{"compound": "Be1 Se1 Te2 Zn2", "space_group": "Cm", "method": "PET-OMAD-S+D3(BJ) (machine-learned potential)", "V/N [A^3/atom]": 23.3}
{"compound": "Mn1 Ru3", "space_group": "Pmmn", "method": "DFT-r2SCAN", "V/N [A^3/atom]": 12.8}
{"compound": "Li2 Se3 Si1", "space_group": "Cmc2₁", "method": "DFT (LDA)", "V/N [A^3/atom]": 21.8}
{"compound": "Br2 Cl4 Rb2 Zr1", "space_group": "I4/m", "method": "PET-MAD-S 1.6+D3(BJ) (machine-learned potential)", "V/N [A^3/atom]": 30.3}
{"compound": "B1 Ru6 Sc2", "space_group": "Fm3̄m", "method": "SOGGA", "V/N [A^3/atom]": 13.8}
{"compound": "NaLa2TlSe3S", "space_group": "Pm", "method": "PET-OMat-S (machine-learned potential)", "V/N [A^3/atom]": 30.5}
{"compound": "Cl6 Mn2 Pb1", "space_group": "P3̄1m", "method": "DFT-PBEsol", "V/N [A^3/atom]": 24.7}
{"compound": "Bi2 Cs4 O5", "space_group": "Cm", "method": "optB88-vdW", "V/N [A^3/atom]": 28.1}